DFT-r2SCAN run on Y4Fe3CoB4 (P-42m, no. 111), element: H finished: calculated E_g after H filling = 0.00 eV
DFT-r2SCAN run on Sr8Ni4O15 (Pmmm, no. 47), element: H finished: calculated E_g after H filling = 0.00 eV